DFT results

Task: estimate the r2SCAN meta-GGA result for an ilmenite sodium bismuthate(11-20) slab (d_slab = 11.2 Å).
Answer: electron affinity 5.90 eV

Task: estimate the DFT (PBE) result for Ti3Sn2Sb2 (C2/m).
Answer: density of states within about 0.2 eV of the Fermi level 0.845 states/eV per atom

Task: estimate the DFT (PBEsol) result for a cinnabar cadmium telluride(10-10) slab (d_slab = 17.0 Å).
Answer: ionization potential 4.64 eV
As measured, CdTe (phase not stated) has an ionisation energy of 5.78 eV (p-type, quoted as hole affinity).

Q: What does SevenNet-l3i5 (machine-learned potential) give for a neutral Ga interstitial in Ga3AsN2 (Cmc21) (36-atom cell, from the pure elements)?
A: The defect formation energy is 2.89 eV.

Q: What does DFT (PBE) give for iron diantimonide (Pnnm, #58)?
A: The density of states within about 0.2 eV of the Fermi level is 0.796 states/eV per atom, the spin polarisation near the Fermi level is -66.49 % and the largest spin moment on one atom is 1.106 μB.

Task: estimate the DFT (PBEsol) result for a Co-for-Ru substitution (Co_Ru) (site 3 of 5) in MoRu4 (P-6m2, #187) (12.5% Co doping).
Answer: density of states within about 0.4 eV of the Fermi level 0.982 states/eV per atom, spin polarisation near the Fermi level -2.31 % and largest spin moment on one atom 1.168 μB

Q: What does SCAN give for a neutral Te-on-In antisite (Te_In) in In2GaTe3 (P-3m1, #164) (vs. pure elements, 24 atoms/cell) (remark: doubtful: it includes the strain energy of another functional's geometry)?
A: The defect formation energy is 0.98 eV.

Task: estimate the r2SCAN+SOC result for Ge substituting for Ga in In3GaN4 (Cm) (under +1.2% of biaxial strain in the (001) plane ({10-11} on the underlying hexagonal axes), 1 in 4) (remark: doubtful: it includes the strain energy of another functional's geometry).
Answer: substitution energy 1.17 eV

Q: What does WC give for an In3Ga2As5(100) slab (Imm2, #44) (d_slab = 6.3 Å) (remark: doubtful: it includes the strain energy of another functional's geometry)?
A: The surface energy is 0.65 J/m².

Q: What does SevenNet-0 (machine-learned potential) give for Hf2ZrSi3O12 (P1, #1)?
A: The volume is 16.3 Å³ per atom.

Task: estimate the DFT (PBE) result for the (100) surface of AgCuIn4 (I422) (10.3 Å film).
Answer: mean distance to the nearest neighbour 2.778 Å, distance between the film's outermost nuclei 8.807 Å and shortest distance between two atoms 2.736 Å

Q: What does HSE06@PBE give for a Pb3S2Se(100) slab (Imm2, #44) (d_slab = 8.6 Å)?
A: The calculated band gap is 1.77 eV.

Q: What does r2SCAN meta-GGA give for a (010) thin film of WMo2 (slab thickness ca. 9 Å, Miller indices {110} in the underlying cubic lattice, Re substitution at the outermost Mo positions)?
A: The calculated band gap is 0.00 eV.

Task: estimate the PBEsol+D3 result for a 2D sheet of Sn4S4Te3Se (P3m1, #156) (1L).
Answer: energy of formation -0.20 eV per atom

Task: estimate the LAK result for A15 Mo3Ga (Pm-3n, #223).
Answer: density of states within about 0.4 eV of the Fermi level 0.416 states/eV per atom

Q: What does PBEsol+D3 give for a 3C-silicon carbide(110) slab (F-43m, #216) (12.3 Å thick hydrogen-passivated film)?
A: The ionization potential is 4.99 eV.

Q: What does HSE06 hybrid DFT give for a neutral Sb-on-S antisite (next to 1 Bi and 2 Sb) in a sheet of BiSbS3 (20-atom cell) (remark: doubtful)?
A: The electron affinity is 6.00 eV.

Task: estimate the PBE+D3(BJ) result for PbCdSe2 (Pmn21, #31) (remark: doubtful).
Answer: mean electron mass 0.25 electron masses

Task: estimate the r2SCAN meta-GGA result for a neutral interstitial H atom (H_i) in HfSnS4 (Imma, #74) (periodic cell with 24 atoms).
Answer: calculated widest gap near the Fermi level 0.759 eV and calculated gap between filled and empty levels 0.000 eV

Task: estimate the PBE+D3(BJ) result for a 2D sheet of In5GaSe6 (Cm, #8) (2 monolayers).
Answer: cleavage energy 0.31 J/m²

Task: estimate the PET-OMAD-S (machine-learned potential) result for a neutral interstitial N atom (N_i) in TiW (P21/m, #11) (titanium-rich, 32 atoms/cell).
Answer: defect formation energy -2.88 eV

Q: What does rev-vdW-DF2 give for a 2D sheet of 2H-tungsten ditelluride (2 monolayers)?
A: The ionization potential is 4.83 eV.

Q: What does r2SCAN meta-GGA give for niobium phosphide (I41md, #109)?
A: The volume is 16.0 Å³ per atom.

Task: estimate the DFT (PBEsol) result for a PtPdGeSi(100) slab (Pmn21, #31) (d_slab = 5.4 Å).
Answer: surface energy 1.52 J/m²

Q: What does DFT (PBE) give for the (001) surface of CrSb2 (Pnnm) (4.7 Å film) (remark: not the ground state)?
A: The density of states within about 0.2 eV of the Fermi level is 0.451 states/eV per atom, the spin polarisation near the Fermi level is 44.96 % and the largest spin moment on one atom is 4.127 μB.

Task: estimate the PET-OMAD-S (machine-learned potential) result for an InGaAs2(010) slab (Cm, #8) (d_slab = 6.2 Å).
Answer: surface energy 0.58 J/m²

Task: estimate the DFT (PBEsol) result for Si5CGe4 (R3m, #160).
Answer: volume 19.0 Å³ per atom

Q: What does rSCAN give for Cu3TaSeS3 (R3m, #160)?
A: The mean electron mass is 1.18 electron masses.

Task: estimate the PET-OMat-S (machine-learned potential) result for a RbMnTe2(100) slab (I-4m2, #119) (d_slab = 4.3 Å).
Answer: surface energy 0.28 J/m²

Task: estimate the r2SCAN meta-GGA result for the (010) surface of IrCu5Al4 (C2/m) (8.0 Å film).
Answer: work function 4.75 eV

Task: estimate the r2SCAN meta-GGA result for a neutral interstitial H atom (H_i) in Sn2Si5Ge7 (Imm2, #44) (vs. pure elements, 28 atoms/cell).
Answer: defect formation energy 1.45 eV

Q: What does DFT (PBE) give for neutral interstitial Ta (Ta_i) in M'-type yttrium tantalate (vs. pure elements, 24 atoms/cell)?
A: The defect formation energy is 4.62 eV.